Y-Ir-Rh compound Y2Ir3Rh [R-3m, No. 166]
functional: PBEsol
electronic density of states near the Fermi level (within about 0.4 eV): 0.740 states/eV per atom

manganese molybdenum phosphide (MnMoP2) [P6_3/mmc, No. 194], neutral phosphorus vacancy (VP), 32 atoms per supercell
functional: r²SCAN
electronic density of states near the Fermi level (within about 0.4 eV): 0.524 states/eV per atom
spin polarization P close to the Fermi level: -29.81 %
net spin magnetisation per cell: 21.79 μ_B
highest spin moment of any atom: 3.236 μ_B

Mg-Zn-In compound Mg4ZnIn5 [P-1, No. 2], neutral native magnesium interstitial (Mg_i), 30 atoms per supercell
functional: HISS
remark: doubtful: a label or description may not fit the structure that was computed
electronic density of states near the Fermi level (within about 0.4 eV): 0.316 states/eV per atom

V-Cr-Ir compound V4Cr3Ir [P4/mmm, No. 123], zirconium incorporated on the vanadium sublattice (Zr_V), 1 of 16 replaced
functional: HSE06
electronic density of states near the Fermi level (within about 0.4 eV): 0.467 states/eV per atom

Sr-Mg-Zn compound SrMg8Zn4 [I4/mmm, No. 139], neutral strontium vacancy (VSr), 52 atoms per supercell
functional: vdW-DF-cx
electronic density of states near the Fermi level (within about 0.4 eV): 0.402 states/eV per atom

calcium lanthanum nitride (CaLaN4) [C2, No. 5]
functional: r²SCAN+SOC
electronic density of states near the Fermi level (within about 0.4 eV): 0.453 states/eV per atom

zirconium zinc antimonide (Zr6ZnSb2) [P31m, No. 157]
functional: optPBE-vdW
electronic density of states near the Fermi level (within about 0.4 eV): 0.807 states/eV per atom

WFeCo2 [P4/mmm], Zn substituting for Fe, 1 in 8
functional: PBEsol
electronic density of states near the Fermi level (within about 0.4 eV): 0.901 states/eV per atom

zirconium cadmium oxide (Zr4Cd2O) [P-1, No. 2]
functional: PBEsol
electronic density of states near the Fermi level (within about 0.4 eV): 0.805 states/eV per atom

Ti-Ta-Ru-Al compound Ti4TaRu3Al2 [P4mm, No. 99], neutral aluminum vacancy (VAl) (next to 4 Al, 2 Ru and 8 Ti), 40 atoms per supercell
functional: BEEF-vdW
electronic density of states near the Fermi level (within about 0.4 eV): 0.843 states/eV per atom

PtIn2 [Fm-3m], Pb substituting for In, 1 in 16
functional: HSE06
electronic density of states near the Fermi level (within about 0.4 eV): 0.372 states/eV per atom

Ti2Ag [I4/mmm], Ru substituting for Ag, 1 in 9
functional: HISS
electronic density of states near the Fermi level (within about 0.4 eV): 0.359 states/eV per atom

cubic BaNbO3, manganese incorporated on the niobium sublattice (MnNb), x_Mn = 12.5%
functional: HSE06
remark: doubtful: the cells may be in different spin or electronic states, so their differences needn't come from the stated change
electronic density of states near the Fermi level (within about 0.4 eV): 0.078 states/eV per atom
spin polarization P close to the Fermi level: 50.82 %

W-Pd-Sn compound WPd12Sn3 [P4/mmm, No. 123], neutral tungsten antisite on the tin site (WSn) (site 2 of 2), 32 atoms per supercell
functional: r²SCAN+SOC
electronic density of states near the Fermi level (within about 0.4 eV): 0.634 states/eV per atom

W-Rh compound W3Rh5 [Amm2, No. 38], neutral tungsten vacancy (VW) (site 2 of 3), 32 atoms per supercell
functional: r²SCAN+SOC
electronic density of states near the Fermi level (within about 0.4 eV): 0.711 states/eV per atom

Mg-Y-Ga compound Mg3Y4Ga [P4/mmm, No. 123], indium incorporated on the magnesium sublattice (InMg) (next to 6 Mg and 8 Y), 1 of 12 replaced
functional: HSE06
electronic density of states near the Fermi level (within about 0.4 eV): 0.632 states/eV per atom

magnesium platinum gallium oxide (Mg2PtGaO6) [R3, No. 146], cadmium incorporated on the gallium sublattice (CdGa), 1 of 4 replaced
functional: PBEsol
electronic density of states near the Fermi level (within about 0.4 eV): 0.459 states/eV per atom

Mo-Pt-Ag compound MoPt2Ag [P4/mmm, No. 123]
functional: HSE06
electronic density of states near the Fermi level (within about 0.4 eV): 0.445 states/eV per atom

V5Mo [P-3m1]
functional: r²SCAN+SOC
electronic density of states near the Fermi level (within about 0.4 eV): 1.349 states/eV per atom

Sc4Sb3Se [Pmm2]
functional: SOGGA
electronic density of states near the Fermi level (within about 0.4 eV): 0.407 states/eV per atom

Ca-Zn-Al compound Ca6ZnAl [C2/m, No. 12], neutral calcium vacancy (VCa) (13-fold site), 32 atoms per supercell
functional: LDA
electronic density of states near the Fermi level (within about 0.4 eV): 0.945 states/eV per atom

yttrium aluminum selenide (Y4AlSe2) [P2_1/m, No. 11]
functional: HSE06
electronic density of states near the Fermi level (within about 0.4 eV): 0.548 states/eV per atom

Sr-Pt-Ga-Sn compound Sr2Pt3Ga4Sn [P-4m2, No. 115], neutral platinum vacancy (VPt) (5-fold site), 30 atoms per supercell
functional: PBEsol
electronic density of states near the Fermi level (within about 0.4 eV): 0.456 states/eV per atom

Mn-Fe-Co-Ni compound Mn2Fe3Co2Ni3 [Pm, No. 6], neutral manganese vacancy (VMn) (next to 2 Co, 1 Fe, 3 Mn and 6 Ni), 30 atoms per supercell
functional: r²SCAN
electronic density of states near the Fermi level (within about 0.4 eV): 0.801 states/eV per atom
spin polarization P close to the Fermi level: -50.76 %
net spin magnetisation per cell: 57.33 μ_B
highest spin moment of any atom: 3.465 μ_B

gold germanide (Au12Ge) [Im-3, No. 204], copper incorporated on the gold sublattice (CuAu), x_Cu = 4.17%
functional: HSE06
remark: doubtful
electronic density of states near the Fermi level (within about 0.4 eV): 0.300 states/eV per atom

Ti-Zn-Ga compound Ti6ZnGa [Pm-3, No. 200]
functional: HSE06
electronic density of states near the Fermi level (within about 0.4 eV): 0.727 states/eV per atom

TiMn2Al [Fm-3m], Sn substituting for Al, 1 in 8
functional: rMS-RPBEl
remark: doubtful
electronic density of states near the Fermi level (within about 0.4 eV): 0.573 states/eV per atom
spin polarization P close to the Fermi level: -81.61 %
net spin magnetisation per cell: 22.92 μ_B
highest spin moment of any atom: 1.915 μ_B

strontium palladium antimonide (SrPdSb) [P6_3/mmc, No. 194]
functional: WC
electronic density of states near the Fermi level (within about 0.4 eV): 0.688 states/eV per atom

Y5Si3 [P63/mcm], Ga substituting for Si, 1 in 12
functional: HSE06
electronic density of states near the Fermi level (within about 0.4 eV): 0.427 states/eV per atom

gold silicide (Au6Si) [P4/mmm, No. 123], neutral silicon vacancy (VSi), 28 atoms per supercell
functional: TM
electronic density of states near the Fermi level (within about 0.4 eV): 0.305 states/eV per atom

Ti4W4C5 [R3m], Zr substituting for Ti (3-fold site), 1 in 8
functional: HSE06
electronic density of states near the Fermi level (within about 0.4 eV): 0.339 states/eV per atom

tin selenide (Sn3Se4), gallium incorporated on the tin sublattice (GaSn) (site 1 of 2) in a sheet, 1 of 12 replaced
functional: r²SCAN+SOC
remark: doubtful: the cells may differ in a second way, such as a distortion that only some of them made, so their differences needn't come from the stated change
electronic density of states near the Fermi level (within about 0.4 eV): 0.220 states/eV per atom